formula  space group  system  method  remark  result
B6P  R-3m  at 15 GPa  HSEsol  -  calculated minimum vertical band gap 3.419 eV
PbGe2SSe2  P-3m1  -  DFT-PBEsol  -  mean atomic volume 22.7 Å³ per atom
W2P  I4/mcm  -  TM  -  density of electronic states g(E) within roughly 0.2 eV on either side of the Fermi level 0.625 states/eV per atom
HfCr<sub>2</sub>N  No. 129  on the lattice of HfV2N  DFT-PBEsol  without LO-TO splitting  maximum zone-center phonon frequency (no LO-TO splitting) 520 cm-1
ordered Bi<sub>2</sub>Te<sub>0.5</sub>Se<sub>2.5</sub>  No. 8  -  GFN1-xTB (tight binding)  -  K<sub>0</sub> 48 GPa
La3Zn2Ge  P4/mmm  -  SevenNet-l3i5 (machine-learned potential)  -  mean atomic volume 26.6 Å³ per atom
Co<sub>2</sub>AlSi<sub>2</sub>  No. 164  +1.5% biaxial strain in the (10-10) plane  DFT (LDA)  -  density of electronic states g(E) within roughly 0.2 eV on either side of the Fermi level 0.293 states/eV per atom
LiAu<sub>2</sub>Sn  No. 225  -  DFT-HSE06  doubtful  Fermi velocity averaged over the Fermi surface 13.19 10⁵ m/s
scandium orthoniobate  No. 12  -  DFT-r2SCAN  -  mean atomic volume 13.7 Å³ per atom
cobalt phosphoselenide  No. 31  -  MACE-MPA-0 (machine-learned potential)  -  mean atomic volume 15.0 Å³ per atom
L12 PtPd3  Pm-3m  -3% biaxial strain in the (001) plane, other dimensions held  optB86b-vdW  -  density of electronic states g(E) within roughly 0.2 eV on either side of the Fermi level 1.761 states/eV per atom; total energy per atom referenced to zero strain 41.59 meV per atom; mean biaxial stress (tension positive) -16.11 GPa
IrIn<sub>2</sub>  No. 12  +3% biaxial strain in the (001) plane  DFT-r2SCAN  -  mean atomic volume 20.7 Å³ per atom
K<sub>3</sub>NaN<sub>4</sub>Cl<sub>2</sub>  No. 8  -  DFT-HSE06  -  density of electronic states g(E) within roughly 0.4 eV on either side of the Fermi level 0.328 states/eV per atom; mixing energy relative to K<sub>2</sub>N<sub>2</sub>Cl and Na<sub>2</sub>N<sub>2</sub>Cl in the C2/m structure 12.93 meV per atom
HfZrAg  No. 129  -  BLYP  -  density of electronic states g(E) within roughly 0.2 eV on either side of the Fermi level 1.046 states/eV per atom
SrZn<sub>2</sub>Ga  No. 166  -  HISS  -  speed of sound (shear waves, polycrystal) 2.126 km s⁻¹; Debye temperature (elastic) 246.2 K
Ti<sub>3</sub>C<sub>2</sub>N  No. 164  -  DFT-PBEsol  -  crystallographic density D<sub>x</sub> 5.186 g cm⁻³; mean nearest-neighbour distance 2.121 Å; a-axis length 3.014 Å; c-axis length 7.391 Å; ⟨d<sub>NN</sub>⟩ (Ti site, 6-fold coordination) 2.132 Å